1. CaCd2As2 in P-3m1, -1.5% biaxial strain in the (0001) plane, other dimensions held: SevenNet-0 (machine-learned potential) (remark: without LO-TO splitting) highest Γ-point phonon frequency 166 cm-1
2. SnLi4CO6 in C2, under an applied pressure of 16 GPa: HSE06 calculated lowest direct band-gap energy E_dir 5.811 eV